GdIBr in Pm | r2SCAN+rVV10 shifted to the HSE06 gap | static refractive index n(0): 2.64 | high-frequency dielectric constant ε<sub>∞</sub>: 6.95 | 589 nm refractive index: 2.36 | long-wavelength refractive-index anisotropy: 0.911 | birefringence at 589 nm: 1.476 | energy at which direct absorption first reaches 1 per micrometre: 1.13 eV
Rb<sub>2</sub>BiMoO<sub>4</sub>(PO<sub>4</sub>) in Ibca | r2SCAN shifted to the HSE06 gap + SOC | static refractive index n(0): 1.84 | high-frequency dielectric constant ε<sub>∞</sub>: 3.37 | 589 nm refractive index: 1.88 | long-wavelength refractive-index anisotropy: 0.030 | birefringence at 589 nm: 0.031 | Abbe coefficient: 27